Computed values

tetragonal Ni2CuO4(110) surface (I41/amd, No. 141)
functional: r2SCAN
E_surf: 1.05 J/m2

tetragonal Ir3Ni(110) surface (I4/mmm, No. 139)
functional: r2SCAN
E_surf: 2.76 J/m2

TiRhSn (F-43m), (100) surface
functional: PBEsol
E_surf: 1.44 J/m2

V5CAs3 (P63/mcm), (10-11) surface
functional: r2SCAN
E_surf: 1.33 J/m2

tetragonal Ga2CuLiTe4(100) surface (I-4, No. 82)
functional: r²SCAN+rVV10
E_surf: 0.56 J/m2

orthorhombic Ga2TlHo6(111) surface (Immm, No. 71)
functional: r2SCAN
E_surf: 1.24 J/m2

monoclinic AuCu18Sr17P18(31-1) surface (C2, No. 5)
functional: r2SCAN
E_surf: 0.96 J/m2

orthorhombic Cd3Ba4Li2P6(154) surface (Cmcm, No. 63)
functional: r2SCAN
remark: perhaps lowered by a distortion
E_surf: 0.69 J/m2